Simulation summary

Crystal & Symmetry & Case & Theory & Remark & Hole mass (harmonic mean over directions) [m_e] \\
\hline
B$_5$PAs$_3$Sb & R3m, no. 160 & +0.5% biaxial strain in the (0001) plane & GFN1-xTB (tight binding) & - & 0.198 \\
Sn$_2$S$_3$Se & C2/m, no. 12 & +1% biaxial strain in the (001) plane & r2SCAN+D3(BJ) & doubtful & 0.797 \\
C$_9$Fe$_3$O$_9$Te$_2$ & P-1, no. 2 & at 1 GPa & rVV10 & doubtful & 5.013 \\
BaAlBO$_3$F$_2$ & P6$_3$/m, no. 176 & - & PBEsol & doubtful & 4.450 \\
SnGe$_2$Si$_3$N$_8$ & Pm, no. 6 & - & SCAN & - & 1.373 \\
Ge$_2$H$_8$N$_2$ & P2$_1$/c, no. 14 & at 2 GPa & rVV10 & doubtful: two programs disagree under rVV10 & 3.126 \\
ScInS$_2$ & P6$_3$/mmc, no. 194 & -1% biaxial strain in the (10-10) plane & LDA & - & 0.274 \\
Cd$_2$BiPO$_6$ & Cmc2$_1$, no. 36 & - & r2SCAN & doubtful: two programs disagree under PBEsol & 3.509 \\